Computed values

## anion dissociation (Si$_{2}$H$_{6}$⁻ → Si$_{2}$H$_{5}$ + H⁻, gas phase)
ωB97M-V//ωB97X-D3(BJ) results
remark: not checked against measurements; the ion is at best metastable
dissociation energy at 0 K: 2.48 eV

## Si (Fd-3m) doped with 1.56 at.% substitutional N (7.7×10²⁰ cm⁻³), neutral impurities periodically arranged on sites of 3m symmetry, undoped crystal's r2SCAN cell dimensions, no spin-orbit interaction
TASK on r2SCAN geometries results
remark: not checked against measurements; another form is close in energy, and other methods may prefer it; one dopant per cell can't show mixed charge states
number of free carriers per dopant in the host's bands: 0.00

## the reaction SiCl2F* → SiClF* + Cl* on Ni-terminated δ-Ni2Si(100) (axes b < a < c)
harmonic transition-state theory on r2SCAN+rVV10//rev-vdW-DF2 results
remark: the same calculation in rev-vdW-DF2 missed its lab check on barriers; only an estimate, as no saddle converged
log10 of the forward rate constant in s⁻¹ (200 °C): 11.8
log10 of the forward rate constant in s⁻¹ (300 °C): 11.9
log10 of the forward rate constant in s⁻¹ (400 °C): 12.0
log10 of the backward rate constant in s⁻¹ (300 °C, per site at unit coverages): 8.7

## an O vacancy holding one H in amorphous In-Ga-Zn oxide (In:Ga:Zn = 1:1:2), charge -1, with H bonded to Zn at 1.85 Å, In at 1.95 Å, Zn at 1.99 Å, and 2.56 Å from the nearest O
DFT (r2SCAN) results
remark: a learned potential made the glass; this method's wavenumbers just missed their lab check
highest harmonic wavenumber of H: 1223 cm-1
Bader charge of H: -0.50 e

## paired Al_Hf and V_O at the 180° DW on (110) in o-Hf$_{0.5}$Zr$_{0.5}$O$_{2}$ (Pca2_1), with the tetragonal pattern reversed and the polar layers in register, cations ordered in planes that alternate along c, charge +1, defect at (0, 0, 0) and (0.25, -0.25, 0.25) of the non-polar parent's cell, 3-fold O site, one defect per 74 Å² of wall, wall moving with oxygen crossing the cation plane
HSE06 on r2SCAN+rVV10 geometries results
remark: not checked against measurements; depends on the cell's width; an upper bound; uncorrected for its images' field, which can attract the wall
barrier for the wall to step through the defect (easier direction): 0.173 eV
barrier for the wall to step through the defect (harder direction): 0.852 eV
highest overall climb for the wall to pass the defect (easier direction): 1.020 eV
highest overall climb for the wall to pass the defect (harder direction): 1.020 eV

## gaseous Zn(acac)⁺, singlet, cation of: (acetylacetonato)zinc
ωB97X-D3(BJ) results
zero-point energy: 3.096 eV

## amorphous SiO2 with 4.1 OH per nm², carrying the product of O-H* + RuCp2 → O-Ru(C5H5)* + CpH, reaction Ru(C5H5)* + H2 → RuH(C5H5)* + H* (with that H on an atom that held the fragment), surface cell area 1.45 nm²
r2SCAN+rVV10 results
remark: not checked against measurements; one patch of a glass that a learned potential made; the precursor's own reaction is doubtful; the slab has a lower form
activation barrier (from the adsorbed state): 0.90 eV
transition-state energy (relative to the separated reactants): 0.51 eV
reaction energy (from the separated reactants to the adsorbed products): 0.40 eV

## nitrogen substituting for oxygen in amorphous indium zinc oxide with In:Zn = 1:2, on a fourfold O site with Zn (1.96, 2.03 Å) and In (2.06, 2.46 Å) neighbors in the pristine host, Fermi energy at the conduction band edge, with respect to ½N$_{2}$ and ½O$_{2}$
DD-PBE0 results
remark: a learned potential made the glass; not checked against measurements, and a related check on crystals missed; one site in one model
formation energy (charge +1): 5.32 eV
formation energy (charge -1): 3.61 eV

## clean TiN(100), reaction [C4H10O3Si]H* + Ru(EtCp)2 → [C4H10O3Si]Ru(EtCp)* + EtCpH (Ru(EtCp)2 = bis(ethylcyclopentadienyl)ruthenium) at a full inhibitor layer of butyltrihydroxysilane (bound by Si(nBu)(OH)3 → SiC4H11O3* + ½ H2; 5.6 per nm²), less one molecule per cell,, surface cell area 1.78 nm², p = 10 Pa
transition-state theory on rev-vdW-DF2//r2SCAN+rVV10 results
remark: not checked against measurements; from a constrained structure, not a true saddle; the final products' energy is unknown; with estimated vibrations
log10 of the net rate per site in s⁻¹, ignoring competing reactions (150 °C): -67.9
log10 of the net rate per site in s⁻¹, ignoring competing reactions (250 °C): -55.1
log10 of the net rate per site in s⁻¹, ignoring competing reactions (350 °C): -46.4

## the reaction CCHCHCHCH(C)O* + O* → CCHCCHCH(C)O* + OH* on Ru(10-15)
r2SCAN+rVV10//rev-vdW-DF2 results
remark: not checked against measurements
reaction energy (each species adsorbed separately): 0.81 eV

## GeO$_{2}$ in the amorphous state, reaction Ge-O + H2 → Ge-H + H-O of one molecule with one Ge-O bond, transition state for attack on a representative 1.76 Å Ge–O bond, attacked Ge coordinated by 4 O, leaving O by 2 Ge at 126° to that bond
r2SCAN+rVV10 results
remark: a learned potential made the glass; reducing the cations instead may be far more favourable
imaginary wavenumber with the rest of the glass held still: 1291 cm-1
distance from the attacked Ge to the leaving O: 1.94 Å
distance from the attacked Ge to the molecule's attacking H: 1.80 Å
distance from the molecule's attacking H to the transferred H: 1.09 Å
distance from the leaving O to the transferred H: 1.20 Å

## adsorbate-free (100) surface of Si$_{0.5}$Ge$_{0.5}$ with p(2×2)-ordered tilted dimers, surface Si atom (bonded to 3 Si and Ge, and to Al of the adsorbate; 1.8 Å below the adsorbate-free surface's top heavy atom) beside reacted AlMe3 (split into C2H6Al (on Ge and Si) and CH3 (on Si)), adsorption density 0.82 nm⁻²
r2SCAN on r2SCAN+rVV10 geometries results
remark: one random arrangement of the alloy; other products may be lower
Bader charge of Si (ground state): -0.47 e
Bader charge of Si (with the core hole, counting its charge): -1.44 e

## isolated neutral Mg–Sn diatomic system, lowest-lying state found, measured from the free-atom dissociation limit
scalar-relativistic MP2 results
remark: not checked against measurements
interaction energy (1.2 Å apart): 45.00 eV
interaction energy (1.3 Å apart): 30.85 eV
interaction energy (1.4 Å apart): 21.56 eV
interaction energy (1.5 Å apart): 15.23 eV
interaction energy (1.6 Å apart): 10.78 eV
interaction energy (1.8 Å apart): 5.163 eV

## CaCu5-type Cu$_{5}$La [P6/mmm]
DFT (PBEsol) results
lattice constant a: 5.1026 Å
lattice constant c: 4.0333 Å
expt.: a = 5.169 Å (CaCu5 type)

## CrOCl → CrO + Cl (gas phase)
B2GP-PLYP-D3(BJ)//ωB97X-D3(BJ) results
remark: not checked against measurements; spin-contaminated
bond dissociation energy at 0 K: 4.44 eV

## nickel (Ni) [Fm$\bar{3}$m], $\mathrm{H_{i}}$, FM, other low-energy site, H–Ni CN = 4, distance to nearest ideal Ni site = 1.54 Å
RPBE results
vibrational energy ħω of H in the fixed host (lowest of three modes): 153 meV
vibrational energy ħω of H in the fixed host (middle of three modes): 153 meV
vibrational energy ħω of H in the fixed host (highest of three modes): 153 meV

## anion dissociation (GaHBr⁻ → GaH + Br⁻, gas phase)
ωB97M-V//ωB97X-D3(BJ) results
remark: not checked against measurements
dissociation energy at 0 K: 1.09 eV

## the reaction NbBr5* + SiI3* → NbBr4* + SiBrI3* on Si-terminated NbSi2(10-12)
r2SCAN+rVV10//rev-vdW-DF2 results
remark: the same calculation in rev-vdW-DF2 missed its lab check; further bonds break past the saddle
activation barrier from the separately adsorbed reactants: 1.07 eV

## copper (Cu) [Fm$\bar{3}$m], stretched along [111] with all other stress components relaxed to a constant 4 GPa hydrostatic pressure, stress and strain in excess of their hydrostatic values
DFT (r2SCAN) results
remark: past the first instability in r2SCAN
shortest Cu-Cu distance (among the unstrained crystal's neighbours, at the highest stress): 2.43 Å
longest Cu-Cu distance (among the unstrained crystal's neighbours, at the highest stress): 2.87 Å

## GaHfNi$_{2}$ [Fm$\bar{3}$m], r²SCAN geometry
LAK results
ballistic conductance per area (across the (001) plane): 0.624 ×10¹⁵ S/m²
ballistic conductance per area (across the (110) plane): 0.693 ×10¹⁵ S/m²
ballistic conductance per area (across the (111) plane): 0.738 ×10¹⁵ S/m²

## the reaction Al(CH3CH(CH2)CH3)Cl2* → AlCl2* + CH3CH(CH2)CH3* on Al-terminated Al3Ta(110)
harmonic transition-state theory on r2SCAN+rVV10//rev-vdW-DF2 results
remark: the same calculation in rev-vdW-DF2 missed its lab check on barriers
log10 of the forward rate constant in s⁻¹ (200 °C): 6.5
log10 of the forward rate constant in s⁻¹ (300 °C): 7.9
log10 of the forward rate constant in s⁻¹ (400 °C): 8.6
log10 of the backward rate constant in s⁻¹ (300 °C, per site at unit coverages): 13.1
log10 of the reaction probability per collision from the gas (300 °C): 0.0

## the gas-phase reaction Co(acac)(CO)2 + H2 → CoH(CO)2 + Hacac, acac: acetylacetonato
transition-state theory on ωB97M(2)//PBE0-D3(BJ) results
remark: not checked against measurements; the saddle lies below the separated products; a ground state's spin is unsure; oxidative addition wasn't searched
log10 of the rate per molecule in s⁻¹ under 100 Pa of the co-reactant (200 °C): -9.9
log10 of the rate per molecule in s⁻¹ under 100 Pa of the co-reactant (300 °C): -6.3
log10 of the rate per molecule in s⁻¹ under 100 Pa of the co-reactant (400 °C): -3.8

## lithium aluminide (LiAl) [Fd$\bar{3}$m], $\mathrm{V_{Li}}$
DFT (r2SCAN) results
relaxation volume (108-site supercell): -5.4 Å³

## the reaction CCHCHCCHC* → CCHCHC* + CHC* on Co(0001)
harmonic transition-state theory on optB88-vdW//rev-vdW-DF2 results
remark: the same calculation in rev-vdW-DF2 missed its lab check on barriers; the saddle has no imaginary mode on a rigid slab; the barrier may be too low, as DFT didn't follow the whole path
log10 of the forward rate constant in s⁻¹ (200 °C): 3.2
log10 of the forward rate constant in s⁻¹ (300 °C): 5.0
log10 of the forward rate constant in s⁻¹ (400 °C): 6.3
log10 of the backward rate constant in s⁻¹ (300 °C, per site at unit coverages): 4.4

## CoCl$_{2}$ bulk [R-3m], etch reaction CoCl2(s) + HNMe2(g) → CoCl(NMe2)(g) + HCl(g)
HSE06-D3(BJ)//r2SCAN+rVV10 results
remark: only r2SCAN+rVV10 has a lab check's verdict
overall reaction energy per atom removed: 3.36 eV

## amorphous Si-O-C network in which 9% of the atoms are C and none are H (model stoichiometry Si$_{42}$C$_{10}$O$_{64}$), one Ne atom, at the migration bottleneck of one glass model, inside a ring with 9 Si and 9 O members, centred 2.44 Å from the nearest atom before gas insertion, tightest contact 2.49 Å from guest Ne to host O
r2SCAN on r2SCAN+rVV10 geometries results
remark: not checked against measurements; the glass is a bond-switching model
barrier to permeation (highest point of the easiest path through the glass, relative to the free gas): 0.14 eV
barrier to diffusion (highest point of the easiest path through the glass, relative to the lowest site): 0.19 eV

## the gas-phase dissociative ionization e⁻ + PFCl → PCl⁺ + F + 2 e⁻
CCSD(T)//ωB97X-D3(BJ) results
remark: not checked against measurements
thermochemical threshold energy at 0 K: 13.96 eV

## S vacancy near the interface of amorphous HfO$_{2}$ on one-layer MoS$_{2}$, 1.5 Å into the monolayer MoS2 from interface 1, total charge 0, reaction: the S vacancy + H2 → 2 H on its cations
HISS results
remark: one path at one site in one model; a lower spin state wasn't relaxed; not checked against measurements
energy of the initial state relative to the neutral site alone and H2 in the gas: 0.31 eV
energy of the transition state relative to the neutral site alone and H2 in the gas: 0.45 eV
energy of the final state relative to the neutral site alone and H2 in the gas: -0.39 eV

## aqueous conversion of [VO2(H2PO4)(OH)]⁻ (tetrahedral, singlet, ligand bound by 1 phosphoryl O, protonated at phosphoryl O ×2) to [VO2(HPO4)(H2O)]⁻ (trigonal bipyramidal, singlet, ligand bound by 2 phosphoryl O, protonated at phosphoryl O), balanced by liquid water; ligand, in any protonation state: phosphate
ωB97M-V/SMD//B3LYP-D4 with no outer waters results
remark: not checked against measurements
standard Gibbs energy change at 25 °C: 11.1 kJ/mol

## dissociative (e,2e) reaction of gas-phase CFClBr leading to neutral CClBr and the F⁺ ion
ωB97M-V//ωB97X-D3(BJ) results
remark: not checked against measurements
thermochemical threshold energy at 0 K: 21.62 eV

## the gas-phase reaction MoCp(CO)2(NO) → Mo(CO)2(NO) + Cp
CCSD(T)//PBE0-D3(BJ) results
remark: not checked against measurements; a large T1 diagnostic; the program warned about an electronic state
bond dissociation enthalpy at 298 K: 539.3 kJ/mol

## low-density amorphous structure of InGaZnO$_{4}$ at 4.75 grams per cubic centimetre, O atom (bonded to 1 In and 2 Zn; 3.23 Å from the defect) at interstitial H (charge -1; as H on metal; nearest metals In at 1.7 Å, In at 3.0 Å, Ga at 3.2 Å, In at 3.3 Å and Zn at 3.6 Å)
LAK on r2SCAN geometries results
remark: such values missed their lab check; a learned potential made the glass; usually not the lowest form at this charge
quadrupole coupling C_Q of ¹⁷O: 4.92 MHz